Calculated properties

Rb2AcOsO6 in Fm-3m, No. 225, Cl atom occupying an O lattice site, with 16.7% chlorine | r²SCAN | ⟨dNN⟩ at the dopant site 2.535 angstrom | volumetric strain based on volume per atom 11.86 %